First-principles data

TiCuAl₂ (No. 166), Zn incorporated on the Cu sublattice (next to 6 Cu and 6 Ti), 1 out of 8 / DFT-HSE06 / ΔE_sub -0.5 eV
MgHf2In3 (P4/mmm), (110) surface, 4.4 Å film / DFT (LDA) / calculated E_gap 0.0 eV
Cd3ZnSe3Te (R3m), As substituting for Te, 1 in 4 / DFT-r2SCAN / ΔE_sub 1.6 eV
ordered ZrHf₂Se₀.₅S₀.₅ (No. 38) / DFT-HSE06 / density of states within about 0.4 eV of the Fermi energy 0.434 states/eV per atom / G_Hill 64.43 GPa / Young's modulus (Voigt–Reuss–Hill average) 165.7 GPa / highest Gamma-point phonon wavenumber of the calculated cell 284.8 cm-1 / νH 0.286 / polycrystalline longitudinal sound velocity 4.488 km s⁻¹
VTaO₄ (001) (No. 14), 5.0 Å thick film / DFT-HSE06 / calculated E_gap 2.6 eV
Sr5Ca (P4/mmm) / DFT-HSE06 / calculated E_gap 0.0 eV
Ta₃Au (110) (No. 123), 7.1 Å thick film / DFT-r2SCAN / E_surf 2.3 J/m^2
ScPd₅In₂ (No. 139), neutral In on the Sc site, pure-element reservoirs, 32-atom supercell / rMS-RPBEl (remark: doubtful: it includes the strain energy of another functional's geometry) / E_f 1.6 eV
ordered BeHg₀.₅Zn₀.₅Se₂ (010) (No. 8), 7.7 Å thick film / CHGNet 0.3.0 (machine-learned potential) / E_surf 0.2 J/m^2
In₂Ga₃AlN₆ (No. 146), P incorporated on the N sublattice (site 4 of 4), 1 out of 12 / MACE-MPA-0 (machine-learned potential) / ΔE_sub 1.3 eV
VW₃C₄ (No. 42) / r2SCAN-L (remark: doubtful: it includes the strain energy of another functional's geometry) / mixing enthalpy with respect to P-6m2 VC and P-6m2 WC 15.62 meV per atom
SrCaInN (Cmcm) / BEEF-vdW / density of states within about 0.2 eV of the Fermi energy 0.324 states/eV per atom
NaBa2RuO6, (110) film, about 12 Å thick, with S for the outermost O / DFT-PBEsol / total magnetic moment per atom 0.2 Bohr magnetons per atom
Cd₃Hg₃S₂Te₄ (No. 6), neutral Te vacancy (site 2 of 4), pure-element reservoirs, 24-atom supercell / DFT (LDA) (remark: doubtful: it includes the strain energy of another functional's geometry) / E_f 2.0 eV
B₂PSb (11-20) (No. 160), 10.4 Å thick film / DFT-r2SCAN / valence band maximum below the vacuum level 4.8 eV
C15 Mg₂Th, neutral interstitial B atom, 24-site supercell / DFT-PBEsol / density of states within about 0.4 eV of the Fermi energy 0.903 states/eV per atom
InGaAl8As4Sb6 (Pm) / DFT-HSE06 / calculated E_gap 0.7 eV
Nb₂Pd (101) (No. 140), 9.9 Å thick film / WC (remark: doubtful: it includes the strain energy of another functional's geometry) / E_surf 2.3 J/m^2
NbWS₃Te (No. 25), Fe incorporated on the W sublattice (6-fold site), 12.5% Fe substitution / rVV10 (remark: doubtful: the cells may differ in a second way, such as a distortion that only some of them made, so their differences needn't come from the stated change) / density of states within about 0.4 eV of the Fermi energy 0.408 states/eV per atom
ordered Ge₂.₅Si₄.₅C (No. 6) / HISS+SOC / calculated HOMO-LUMO energy gap ΔEHL 0.030 eV
MgY2ZrO6 (P21/c), neutral O vacancy (site 2 of 3), 40-atom cell / DFT-HSE06 / calculated largest energy gap near the Fermi level 3.624 eV / calculated HOMO-LUMO energy gap ΔEHL 2.240 eV
ordered Hf₀.₅Zr₀.₅Ta₀.₂₅Nb₀.₇₅Sn (No. 5) / DFT-r2SCAN / E_form -0.4 eV/atom
zirconium tritelluride (ZrTe₃) (No. 11) / r2SCAN+D3(BJ) / density of states within about 0.4 eV of the Fermi energy 0.292 states/eV per atom
ordered Ga₀.₅Al₀.₅P₀.₇₅As₀.₂₅ (11-20) (No. 156), 5.8 Å thick film / r2SCAN+D4 / electron affinity χ 4.5 eV
ordered GaSe₀.₅S₀.₅ (No. 164) / r2SCAN+D3(BJ) / length of lattice vector a 3.666 Å / length of lattice vector c 15.79 Å / density ρ 4.526 g cm⁻³ / mean nearest-neighbour distance 2.392 Å / mean layer spacing 7.895 Å
CsMnInCl₆ (11-20) (No. 149), 9.8 Å thick film / DFT-r2SCAN / valence band maximum below the vacuum level 6.3 eV
V₃Mn (No. 225) / DFT-PBEsol / E_form -0.2 eV/atom
ordered VMoS₂Te₀.₅Se₁.₅ (No. 6) / vdW-DF-cx (remark: doubtful: it includes the strain energy of another functional's geometry) / mixing enthalpy with respect to R3m VMoS₂Te₂ and R3m VMoS₂Se₂ 3.034 meV per atom
L12 Pt3Ag (Pm-3m), Pb substituting for Ag, 1 in 8 / DFT-HSE06 (remark: doubtful: it includes the strain energy of another functional's geometry) / ΔE_sub -0.5 eV
1T-platinum disulphide (No. 164) / DFT (LDA) (remark: doubtful: it relaxed to a cell whose proportions differ from the given one's by over 8%) / G_Hill 62.41 GPa / Young's modulus (Voigt–Reuss–Hill average) 150.8 GPa / single-crystal elastic constant C11 261.8 GPa / single-crystal elastic constant C12 80.56 GPa / single-crystal elastic constant C13 47.69 GPa / single-crystal elastic constant C33 70.92 GPa
YAuIn (No. 157), neutral Au on the In site, pure-element reservoirs, 27-atom supercell / DFT-HSE06 (remark: doubtful: it includes the strain energy of another functional's geometry) / E_f 0.1 eV
BaSrCu2Si2 (P-3m1), (11-20) surface, 8.2 Å film / SG4 / density of states within about 0.2 eV of the Fermi energy 0.843 states/eV per atom